First-principles data

With r²SCAN, we obtain for crystalline Si3Ge (P-4m2) with 2.5×10²⁰ cm⁻³ of B impurities at 2.08% Ge-site occupancy (ordered alloy, neutral dopants in a periodic supercell, undoped r2SCAN lattice parameters, without SOC) (remark: not checked against measurements) a zone-folding-corrected Fermi velocity ratio v_F(doped)/v_F(undoped band) of 0.99, a spectral weight of the unfolded band at the Fermi surface of 99 %, a relative B weight in the band's Fermi-surface states of 0.8 % and a projected weight of the undoped band on the atom to be replaced, at the Fermi surface of 0.7 %.
With PBE0-D3(BJ), we obtain for the gas-phase reaction WO2F → WO2 + F a heat of reaction, ΔH, at 298 K of 597.3 kJ/mol and a Δ_rS(298 K, 1 bar) of 116 J/(mol K).